DFT results

crystal; symmetry; system; theory; remark; result
Co2Fe4MnPd; No. 131; -; DFT-PBEsol; -; calculated electronic band gap 0.00 eV
Be2Hg5S8Zn; No. 5; -; SG4; -; me* 0.11 m0
FeIn2S4; No. 82; -; PET-OMat-S (machine-learned potential); -; "elastic stiffness constant C44 22.39 GPa; Poisson's ratio from the Hill-averaged bulk and shear moduli 0.290; polycrystalline longitudinal sound velocity 3.683 km/s; transverse wave speed cT in a polycrystalline solid 2.002 km/s; θD from elastic constants 228.1 K"
AlGaPTa6; No. 174; -; DFT-r2SCAN; -; cell volume per atom 16.6 Å³/atom
LaIrPd; Imma; +4.5% biaxial strain in the (001) plane, other dimensions held; rMS-RPBEl; -; electronic density of states near the Fermi level (within about 0.2 eV) 0.730 states/eV per atom
HfTiO4; P-421m; +0.8% biaxial strain in the (001) plane; DFT-PBEsol; -; "ΔE vs. the undeformed cell 1.455 meV atom⁻¹; half-trace of the in-plane stress tensor (compression negative) 2.877 GPa"
CdS3Zn2; No. 156; -; DFT-r2SCAN; -; cell volume per atom 21.4 Å³/atom
FeHgLa2O6; No. 146; R3-type order, 43% pairs of dissimilar atoms; PET-OMat-S (machine-learned potential); -; cell volume per atom 14.3 Å³/atom
AgScSe2; No. 166; -; rVV10; -; orientationally averaged effective hole mass (harmonic average) 0.277 m0
O15SrV10; No. 64; +1% uniaxial deformation along [010]; DFT-HSE06; doubtful; largest atomic spin magnetic moment 1.842 μB
Al5As4Ga3P4; No. 8; -; DFT-PBEsol; -; calculated electronic band gap 0.38 eV
Mg4Pt2SrY; No. 38; -; DFT-HSE06; -; electronic density of states near the Fermi level (within about 0.2 eV) 0.454 states/eV per atom
Al3Ga2P5; No. 160; -; DFT-PBEsol; -; cell volume per atom 20.3 Å³/atom
Sn3Ge5; R3m; -; DFT-PBEsol; -; ΔEf 0.08 eV/atom
Al3BN6Sc2; No. 146; under biaxial strain of +2% in the (0001) plane; DFT-HSE06; -; "calculated Eg^dir 4.564 eV; orientationally averaged effective hole mass (harmonic average) 1.035 m0"
InSb2Se4; No. 12; C2/m-type order, 47% pairs of dissimilar atoms; optB88-vdW; doubtful: it includes the strain energy of another functional's geometry; energy relative to the C2/m ordering with 40% unlike pairs 5.892 meV atom⁻¹